Calculated properties

According to HSE06 hybrid DFT, a Ge•(Si₂Ge) dangling bond near the relaxed Si0.25Ge0.75(001)/SiO2 boundary (0.9 Å into the Si0.25Ge0.75 from interface 1, total charge 0, reaction: Ge• + HF → Ge-F + H) (remark: one path at one site in one model; the released atom ends up bonded, not free; an end point may not be fully relaxed; not checked against measurements) has an energy of the initial state relative to the neutral dangling bond alone and HF in the gas of -0.08 eV and an energy of the transition state relative to the neutral dangling bond alone and HF in the gas of 1.25 eV. According to HISS, a Ge dangling bond (backed by three Ge) near the interface of SiO2 on Ge(001) (1.1 Å into the Ge from interface 2, total charge 0, reaction: Ge• + HF → Ge-F + H) (remark: one path at one site in one model; not checked against measurements) has an energy of the initial state relative to the neutral dangling bond alone and HF in the gas of -0.30 eV, an energy of the final state relative to the neutral dangling bond alone and HF in the gas of 1.47 eV and a reaction energy from separated reactants to separated products of 1.47 eV. According to HSE06 hybrid DFT, a Ge dangling bond (backed by two Si and one Ge) near the interface of SiO2 on relaxed Si0.5Ge0.5(001) (1.4 Å into the Si0.5Ge0.5 from interface 1, total charge 0, reaction: Ge• + HF → Ge-F + H) (remark: one path at one site in one model; the released atom ends up bonded, not free; not checked against measurements) has an energy of the initial state relative to the neutral dangling bond alone and HF in the gas of -0.06 eV, an energy of the transition state relative to the neutral dangling bond alone and HF in the gas of 1.74 eV and an energy of the final state relative to the neutral dangling bond alone and HF in the gas of 0.59 eV.